| Compound | Symmetry | Case | Theory | Remark | ²⁹Si a_iso [MHz] | ²⁹Si dipolar hyperfine coupling T (A∥ = a_iso + 2T) [MHz] |
|---|---|---|---|---|---|---|
| diamond cubic Si | Fd-3m | In on Si's site next to In on Si's site, charge -1, spin 1/2, about D3d symmetry, nucleus: Si with 4 Si at 2.34 to 2.36 Å, 5.83 Å from the atom with the most spin, mean of 6 alike | PBEsol on HSE06 geometries | the isotropic part lacks core polarization | -17.3 | -1.67 |
| 4H-silicon carbide | - | vacancy–nitrogen defect pair (V(Si)–N(C)), 4H polytype, charge -1, spin 1, on the hexagonal site of C and the quasi-cubic site of Si, about Cs symmetry, nucleus: Si with 4 C at 1.82 to 1.92 Å, 3.67 Å from the atom with the most spin | r2SCAN on HSE06 geometries | the isotropic part lacks core polarization | 11.1 | 0.09 |